[harmonic transition-state theory on r2SCAN+rVV10//rev-vdW-DF2] the reaction Ru(C2H5)Cl(CO)3* → Ru(C2H4)Cl(CO)3* + H* on Al/Ru-terminated RuAl(110) (remark: the same calculation in rev-vdW-DF2 missed its lab check on barriers; a ligand is bound by another atom than usual; the slab's lower magnetic state isn't used): log10(k_f/s⁻¹) at 200 °C = -1.9, log10(k_f/s⁻¹) at 300 °C = 0.5, log10(k_f/s⁻¹) at 400 °C = 2.2, log10 of the reverse rate constant in s⁻¹ at 300 °C, per site at unit coverages = -4.2
[harmonic transition-state theory on rev-vdW-DF2] surface reaction SiH2Cl2* → SiHCl2* + H* on silicon-terminated CoSi2(111) precovered with 3.4 acac/nm², 1.49 nm² cell, acac: acetylacetonate (remark: this method missed its lab check on clean surfaces' barriers; the surface itself rearranges; the layer rearranges into a lower form than its reference; an adsorbed state may be short-lived; the layer has a lower arrangement that the search missed; counts from the reactant's rearranged layer; the top may be too high, as its layer is in a higher form than the reactant's): log10(k_f/s⁻¹) at 200 °C = 2.3, log10(k_f/s⁻¹) at 300 °C = 4.1, log10(k_f/s⁻¹) at 400 °C = 5.3
[harmonic transition-state theory on optB88-vdW//rev-vdW-DF2] reaction SiH3CH3* → SiH2CH3* + H* on Ru/Si-terminated CsCl-type RuSi(110) with 3.1 PF3 per nm² preadsorbed, 0.97 nm² cell (remark: the same calculation in rev-vdW-DF2 missed its lab check on clean surfaces' barriers; it may split as it lands): log10(k_f/s⁻¹) at 200 °C = 10.6, log10(k_f/s⁻¹) at 300 °C = 11.1, log10(k_f/s⁻¹) at 400 °C = 11.4
[harmonic transition-state theory on rev-vdW-DF2] *SiHF2 → *SiF2 + *H on the Si/Ti-terminated Ti5Si3(0001) facet (remark: this method missed its lab check on barriers; the program warned about an electronic state): log10(k_f/s⁻¹) at 200 °C = 9.8, log10(k_f/s⁻¹) at 300 °C = 10.3, log10(k_f/s⁻¹) at 400 °C = 10.7, log10 of the reverse rate constant in s⁻¹ at 300 °C, per site at unit coverages = 3.4